Calculations on delta-AuSn (space group P63/mmc) (+0.5% uniaxial strain along [0001]) with HSE12 yield a wavenumber of the lowest-lying optical phonon at the Brillouin zone centre (negative if imaginary) of 53.12 1/cm.
With r²SCAN, we obtain for rhombohedral Sn5Al6 (space group R-3c) a wavenumber of the lowest-lying optical phonon at the Brillouin zone centre (negative if imaginary) of 34.95 1/cm.
With BEEF-vdW, we obtain for cubic TlLi3 (space group Fm-3m) (P = 3 GPa) a wavenumber of the lowest-lying optical phonon at the Brillouin zone centre (negative if imaginary) of 224.2 1/cm.
With rVV10, we obtain for 1T-vanadium diselenide (-2% uniaxial deformation along [0001]) a wavenumber of the lowest-lying optical phonon at the Brillouin zone centre (negative if imaginary) of 136.8 1/cm.
With PBE0, we obtain for monoclinic HgCd2MgTe4 (space group Pm) (P = 4 GPa) a wavenumber of the lowest-lying optical phonon at the Brillouin zone centre (negative if imaginary) of 16.36 1/cm.
With LDA, we obtain for D022 Ni3Ta (-3.6% isotropic strain within the (001) plane) a wavenumber of the lowest-lying optical phonon at the Brillouin zone centre (negative if imaginary) of 158.6 1/cm.
Calculations on rhombohedral MoCdF6 (space group R-3) with SevenNet-0 (machine-learned potential) yield a wavenumber of the lowest-lying optical phonon at the Brillouin zone centre (negative if imaginary) of -191.6 1/cm.
With r²SCAN, we obtain for K2CdGeSe4 (space group I-4) a wavenumber of the lowest-lying optical phonon at the Brillouin zone centre (negative if imaginary) of 39.66 1/cm, an average high-frequency dielectric constant of 4.871, a mean long-wavelength refractive index of 2.207 and a birefringence (ne − no) of -0.107.
With GGA-PBEsol, we obtain for GdScO3 (space group Pnma) (+1% uniaxial strain along [100]) a wavenumber of the lowest-lying optical phonon at the Brillouin zone centre (negative if imaginary) of 80.21 1/cm.
Calculations on cubic BiRuNb (space group F-43m) with LDA yield a wavenumber of the lowest-lying optical phonon at the Brillouin zone centre (negative if imaginary) of 166.2 1/cm.
Calculations on tetragonal RuNiLaSi2 (space group I-4m2) with GGA-PBEsol yield a wavenumber of the lowest-lying optical phonon at the Brillouin zone centre (negative if imaginary) of 136.5 1/cm, a 300 K lattice-scattering resistivity in the basal plane of 25.95 μΩ-cm, a ρc (phonon-limited, 300 K) of 13.15 μΩ-cm, a λe-ph of 0.273 and a mean free path of electrons at 300 K of 8.363 nm.
Calculations on Ti2VMoSi4 (space group Pmm2) with PET-OMat-S (machine-learned potential) yield a wavenumber of the lowest-lying optical phonon at the Brillouin zone centre (negative if imaginary) of 126.1 1/cm.